First-principles data

γ-GaSe in R3m, sheet, 2 layers by LDA => cleavage energy E_cl 0.1 J/m2
Ge2Si5 in R-3m, #166 by r2SCAN => calculated widest band gap in the vicinity of the Fermi level 0.750 eV, calculated occupied-unoccupied gap 0.750 eV
GaIn2S3, atomically thin sheet by SCAN (remark: doubtful) => conduction band minimum below the vacuum level 4.4 eV
wurtzite InN in P63mc, (10-10) surface, 12.4 Å film by PW91 (remark: doubtful: it includes the strain energy of another functional's geometry) => surface energy per unit area 1.2 J/m2
Al4HfZrC5 in R3m by PBE => ΔE_f -0.4 eV atom⁻¹
2H-WSe2, neutral copper at an interstitial site, 24-atom cell by PBE+D3(BJ) => largest displacement magnitude among host-lattice atoms 0.212 Å
wurtzite AlAs in P63mc by r2SCAN => a 4.005 Å, c 6.589 Å
Nb2VCN2 in I4/mmm, (001) surface, 13.4 Å film by PW91 => DOS near E_F (about ±0.2 eV) 0.561 states/eV per atom
rock-salt ZrN in Fm-3m, (110) surface, 16.3 Å film by PBEsol => DOS near E_F (about ±0.2 eV) 0.400 states/eV per atom
Al2H3P3O9 in P6_3/m, #176, chlorine at the oxygen position (2-fold site), 1 in 18 by PBE => substitution energy E_sub 4.5 eV
MoSi2C3 in Imm2, (010) surface, 19.2 Å film by r2SCAN => work function 5.2 eV
Zn3CdMg2O6 in Cm, #8, gallium at the zinc position (site 3 of 3), 16.7% Ga by PBE+D3 => calculated widest band gap in the vicinity of the Fermi level 0.986 eV, calculated occupied-unoccupied gap 0.000 eV
Sr(311) surface in Im-3m, #229, 8.0 Å film by AM05 (remark: doubtful: it includes the strain energy of another functional's geometry) => surface energy per unit area 0.7 J/m2
GeSi14C in P3m1, #156 by LDA => DOS near E_F (about ±0.4 eV) 0.081 states/eV per atom
Al2InSb3 in P3m1, #156, neutral antimony antisite on the indium site, 24-atom cell, from the pure elements by PBE+D3(BJ) (remark: doubtful: it includes the strain energy of another functional's geometry) => ΔE_f 1.5 eV
GaIn4P3As2 in Cm, #8, neutral phosphorus antisite on the arsenic site (site 2 of 2), 30-atom cell by PBE => mean outward displacement of first-shell atoms from the defect site -0.067 Å, largest displacement magnitude among host-lattice atoms 0.072 Å
NiRuSi2 in Pmn2_1, #31, aluminum at the silicon position (site 2 of 2), 6.25% Al by PW91 => calculated occupied-unoccupied gap 0.000 eV
monoclinic CoGe(100) surface, 5.6 Å film by r2SCAN => work function 4.5 eV
B3C6P2N in P1, #1 by PET-OMAD-S (machine-learned potential) => bulk modulus B_0 283 GPa
In2PtSr(001) surface in Cmcm, #63, 11.8 Å film by WC (remark: doubtful) => DOS near E_F (about ±0.2 eV) 0.520 states/eV per atom
Ru3Rh in Cmcm, (001) surface, 8.6 Å film by PBE => calculated energy band gap 0.0 eV
Pb2SiGeO8 in Pm, #6 by LDA => cell volume per atom 11 A^3/atom
Pt2GeSi, (100)-oriented film, about 8 Å thick ({110} on the underlying tetragonal axes) by r2SCAN => DOS near E_F (about ±0.2 eV) 0.248 states/eV per atom
VWO4 in Cmmm, #65 by PBE => DOS near E_F (about ±0.2 eV) 0.428 states/eV per atom, DOS spin polarization near E_F 65.87 %, maximum atom-resolved spin moment 1.670 μB